First-principles data

DFT (r2SCAN) run on La2Au2Ga3 (C2/m) finished: La 5d PDOS at E_F (states/eV/La atom) = 0.81, La 4f PDOS at E_F (states/eV/La atom) = 0.10, Au 5d PDOS at E_F (states/eV/Au atom) = 0.11, Ga 4s PDOS at E_F (states/eV/Ga atom) = 0.041, Ga 4p PDOS at E_F (states/eV/Ga atom) = 0.49
DFT (r2SCAN) run on CaAg2Ga3 (C2/m) finished: Ca 3d PDOS at E_F (states/eV/Ca atom) = 0.37, Ag 4d PDOS at E_F (states/eV/Ag atom) = 0.068, Ga 4s PDOS at E_F (states/eV/Ga atom) = 0.063, Ga 4p PDOS at E_F (states/eV/Ga atom) = 0.35
DFT (r2SCAN) run on NaRa3PdO6 (R-3c) finished: Ra 6d PDOS at E_F (states/eV/Ra atom) = 0.068, Pd 4d PDOS at E_F (states/eV/Pd atom) = 1.39, O 2p PDOS at E_F (states/eV/O atom) = 0.67
DFT (r2SCAN) run on CuTi2Se4 (C2/m) finished: Cu 3d PDOS at E_F (states/eV/Cu atom) = 0.13, Ti 3d PDOS at E_F (states/eV/Ti atom) = 1.46, Se 4p PDOS at E_F (states/eV/Se atom) = 0.12
DFT (r2SCAN) run on TiVWMo3 (P21/m) finished: Ti 3d PDOS at E_F (states/eV/Ti atom) = 0.74, V 3d PDOS at E_F (states/eV/V atom) = 0.81, W 5d PDOS at E_F (states/eV/W atom) = 0.41, Mo 4d PDOS at E_F (states/eV/Mo atom) = 0.44
DFT (r2SCAN) run on Hf5Fe4In (P4/mmm) finished: Hf 5d PDOS at E_F (states/eV/Hf atom) = 0.47, Fe 3d PDOS at E_F (states/eV/Fe atom) = 0.37, In 5s PDOS at E_F (states/eV/In atom) = 0.014, In 5p PDOS at E_F (states/eV/In atom) = 0.20
DFT (r2SCAN) run on Y7Al2Te2 (Imm2) finished: Y 4d PDOS at E_F (states/eV/Y atom) = 0.58, Al 3p PDOS at E_F (states/eV/Al atom) = 0.22, Te 5s PDOS at E_F (states/eV/Te atom) = 0.005, Te 5p PDOS at E_F (states/eV/Te atom) = 0.044
DFT (r2SCAN) run on Ag7S5 (C2/m) finished: Ag 4d PDOS at E_F (states/eV/Ag atom) = 0.15, S 3p PDOS at E_F (states/eV/S atom) = 0.49
r2SCAN+rVV10 run on SrCa2YbSb2O (I4mm) finished: Sr 4d PDOS at E_F (states/eV/Sr atom) = 0.002, Ca 3d PDOS at E_F (states/eV/Ca atom) = 0.002, Yb 5d PDOS at E_F (states/eV/Yb atom) = 0.002, Yb 4f PDOS at E_F (states/eV/Yb atom) = 0.69, Sb 5s PDOS at E_F (states/eV/Sb atom) = 0.00, Sb 5p PDOS at E_F (states/eV/Sb atom) = 0.001
DFT (r2SCAN) run on NiRh6Ir2 (P-1) finished: Ni 3d PDOS at E_F (states/eV/Ni atom) = 1.20, Rh 4d PDOS at E_F (states/eV/Rh atom) = 1.26, Ir 5d PDOS at E_F (states/eV/Ir atom) = 1.21
DFT (r2SCAN) run on Pd5Au5Zn2 (C2/m) finished: Pd 4d PDOS at E_F (states/eV/Pd atom) = 0.27, Au 5d PDOS at E_F (states/eV/Au atom) = 0.11, Zn 3d PDOS at E_F (states/eV/Zn atom) = 0.005
DFT (r2SCAN) run on Ca2Pt4AlSn3 (P-4m2) finished: Ca 3d PDOS at E_F (states/eV/Ca atom) = 0.39, Pt 5d PDOS at E_F (states/eV/Pt atom) = 0.35, Al 3p PDOS at E_F (states/eV/Al atom) = 0.45, Sn 5s PDOS at E_F (states/eV/Sn atom) = 0.041, Sn 5p PDOS at E_F (states/eV/Sn atom) = 0.47
DFT (r2SCAN) run on Co4Ni4Rh (I4/mmm) finished: Co 3d PDOS at E_F (states/eV/Co atom) = 0.90, Ni 3d PDOS at E_F (states/eV/Ni atom) = 0.87, Rh 4d PDOS at E_F (states/eV/Rh atom) = 0.62
DFT (r2SCAN) run on Rh2NiAl (P4/mmm) finished: Rh 4d PDOS at E_F (states/eV/Rh atom) = 1.02, Ni 3d PDOS at E_F (states/eV/Ni atom) = 1.33, Al 3p PDOS at E_F (states/eV/Al atom) = 0.052
DFT (r2SCAN) run on NbV4W3 (Pmmm) finished: Nb 4d PDOS at E_F (states/eV/Nb atom) = 0.99, V 3d PDOS at E_F (states/eV/V atom) = 1.13, W 5d PDOS at E_F (states/eV/W atom) = 0.66
DFT (r2SCAN) run on Ti2Ta6V (C2/m) finished: Ti 3d PDOS at E_F (states/eV/Ti atom) = 1.53, Ta 5d PDOS at E_F (states/eV/Ta atom) = 1.02, V 3d PDOS at E_F (states/eV/V atom) = 1.05
r2SCAN+rVV10 run on Y4PTe2S (P2/m) finished: Y 4d PDOS at E_F (states/eV/Y atom) = 0.60, P 3p PDOS at E_F (states/eV/P atom) = 0.060, Te 5s PDOS at E_F (states/eV/Te atom) = 0.005, Te 5p PDOS at E_F (states/eV/Te atom) = 0.083, S 3p PDOS at E_F (states/eV/S atom) = 0.045
DFT (r2SCAN) run on Y3In5 (Cmcm) finished: Y 4d PDOS at E_F (states/eV/Y atom) = 0.74, In 5s PDOS at E_F (states/eV/In atom) = 0.032, In 5p PDOS at E_F (states/eV/In atom) = 0.27
DFT (r2SCAN) run on Mn3Al (I4/mmm) finished: Mn 3d PDOS at E_F (states/eV/Mn atom) = 0.60, Al 3p PDOS at E_F (states/eV/Al atom) = 0.20
DFT (r2SCAN) run on ZrPd5 (Cmmm) finished: Zr 4d PDOS at E_F (states/eV/Zr atom) = 0.33, Pd 4d PDOS at E_F (states/eV/Pd atom) = 0.18
DFT (r2SCAN) run on Ca5Zn3 (P4/mmm) finished: Ca 3d PDOS at E_F (states/eV/Ca atom) = 0.75, Zn 3d PDOS at E_F (states/eV/Zn atom) = 0.007
DFT (r2SCAN) run on Hf3Zr2Sb2 (C2/m) finished: Hf 5d PDOS at E_F (states/eV/Hf atom) = 0.94, Zr 4d PDOS at E_F (states/eV/Zr atom) = 0.92, Sb 5s PDOS at E_F (states/eV/Sb atom) = 0.010, Sb 5p PDOS at E_F (states/eV/Sb atom) = 0.089
DFT (r2SCAN) run on Zr5Mn4Cu (P4/mmm) finished: Zr 4d PDOS at E_F (states/eV/Zr atom) = 0.84, Mn 3d PDOS at E_F (states/eV/Mn atom) = 0.44, Cu 3d PDOS at E_F (states/eV/Cu atom) = 0.11
DFT (r2SCAN) run on V5Ru6Pd (Immm) finished: V 3d PDOS at E_F (states/eV/V atom) = 0.90, Ru 4d PDOS at E_F (states/eV/Ru atom) = 0.51, Pd 4d PDOS at E_F (states/eV/Pd atom) = 0.40